Calculated properties

With r²SCAN, we obtain for the 193Ir Mössbauer spectrum of Sr3Ir2Ge4 (C2/m) a ΔEQ(Ir) of -3.71 mm/s, an Ir-site Vzz of -23.2 ×10²¹ V/m² and an iridium electric field gradient (EFG) asymmetry parameter of 0.48.
Calculations on Au-197 Moessbauer spectrometry of Au1 Rh1 Sr2 (Amm2, no. 38) with r²SCAN yield a ΔEQ(Au) of 2.96 mm/s, an Au-site Vzz of 25.5 ×10²¹ V/m² and a gold electric field gradient (EFG) asymmetry parameter of 0.78.
With r²SCAN, we obtain for Ir-193 Moessbauer spectrometry of Ca4 Ir6 O19 (I23, no. 197) a ΔEQ(Ir) of -1.87 mm/s, an Ir-site Vzz of -12.1 ×10²¹ V/m² and an iridium electric field gradient (EFG) asymmetry parameter of 0.08.
Calculations on the 197Au Mössbauer spectrum of Na3Cd2AuO6 (C2/m) with r²SCAN yield a ΔEQ(Au) of -0.27 mm/s, an Au-site Vzz of -2.58 ×10²¹ V/m² and a gold electric field gradient (EFG) asymmetry parameter of 0.06.
Calculations on Au-197 Moessbauer spectrometry of Ag3 Au1 Y4 (P4/mmm, no. 123) with r²SCAN yield a ΔEQ(Au) of -0.46 mm/s, an Au-site Vzz of -4.38 ×10²¹ V/m² and a gold electric field gradient (EFG) asymmetry parameter of 0.00.
With r²SCAN, we obtain for Ir-193 Moessbauer spectrometry of Au1 Hf2 Ir1 (P4/mmm, no. 123) a ΔEQ(Ir) of -1.23 mm/s, an Ir-site Vzz of -7.95 ×10²¹ V/m² and an iridium electric field gradient (EFG) asymmetry parameter of 0.00.
Calculations on Ir-193 Moessbauer spectrometry of C1 Ca3 Ir2 (C2/c, no. 15) with r²SCAN yield a ΔEQ(Ir) of -6.59 mm/s, an Ir-site Vzz of -42.1 ×10²¹ V/m² and an iridium electric field gradient (EFG) asymmetry parameter of 0.30.
With r²SCAN, we obtain for Ir-193 Moessbauer spectrometry of Ir1 Nb2 Ta1 (Ama2, no. 40) a ΔEQ(Ir) of 0.34 mm/s, an Ir-site Vzz of 2.07 ×10²¹ V/m² and an iridium electric field gradient (EFG) asymmetry parameter of 0.61.
Calculations on Au-197 Moessbauer spectrometry of Au1 Ca8 Pd5 (I4̄, no. 82) with r²SCAN yield a ΔEQ(Au) of -0.96 mm/s, an Au-site Vzz of -9.07 ×10²¹ V/m² and a gold electric field gradient (EFG) asymmetry parameter of 0.00.
Calculations on Ir-193 Moessbauer spectrometry of Ir2 Rh6 Zn1 (C2/m, no. 12) with r²SCAN yield a ΔEQ(Ir) of -0.83 mm/s, an Ir-site Vzz of -5.21 ×10²¹ V/m² and an iridium electric field gradient (EFG) asymmetry parameter of 0.42.
With r2SCAN+rVV10, we obtain for Ir-193 Moessbauer spectrometry of Cu1 Ir1 Sr6 (C2/m, no. 12) a ΔEQ(Ir) of 0.21 mm/s, an Ir-site Vzz of 1.31 ×10²¹ V/m² and an iridium electric field gradient (EFG) asymmetry parameter of 0.35.
With r²SCAN, we obtain for Au-197 Moessbauer spectrometry of Au2 Cu1 Zn3 (Cmmm, no. 65) a ΔEQ(Au) of 0.82 mm/s, an Au-site Vzz of 7.74 ×10²¹ V/m² and a gold electric field gradient (EFG) asymmetry parameter of 0.04.
With r²SCAN, we obtain for Ir-193 Moessbauer spectrometry of B2 Co1 Ir1 Sr1 (I4̄m2, no. 119) a ΔEQ(Ir) of 5.34 mm/s, an Ir-site Vzz of 34.6 ×10²¹ V/m² and an iridium electric field gradient (EFG) asymmetry parameter of 0.00.
With r²SCAN, we obtain for the 197Au Mössbauer spectrum of LaYAu2Si2 (P-3m1) a ΔEQ(Au) of 4.56 mm/s, an Au-site Vzz of 43.0 ×10²¹ V/m² and a gold electric field gradient (EFG) asymmetry parameter of 0.00.
With r²SCAN, we obtain for Ir-193 Moessbauer spectrometry of F8 Ir1 Rb3 (P6₃mc, no. 186) a ΔEQ(Ir) of 6.64 mm/s, an Ir-site Vzz of 43.1 ×10²¹ V/m² and an iridium electric field gradient (EFG) asymmetry parameter of 0.00.
With r²SCAN, we obtain for Au-197 Moessbauer spectrometry of Au1 La2 Ru1 (P2/m, no. 10) a ΔEQ(Au) of 0.40 mm/s, an Au-site Vzz of 3.44 ×10²¹ V/m² and a gold electric field gradient (EFG) asymmetry parameter of 0.79.
Calculations on Au-197 Moessbauer spectrometry of Ag8 Au1 Pt2 (C2/m, no. 12) with r²SCAN yield a ΔEQ(Au) of 0.19 mm/s, an Au-site Vzz of 1.75 ×10²¹ V/m² and a gold electric field gradient (EFG) asymmetry parameter of 0.47.
Calculations on the 193Ir Mössbauer spectrum of RuIrGaAl (Pmmm) with r²SCAN yield a ΔEQ(Ir) of 1.84 mm/s, an Ir-site Vzz of 11.8 ×10²¹ V/m² and an iridium electric field gradient (EFG) asymmetry parameter of 0.30.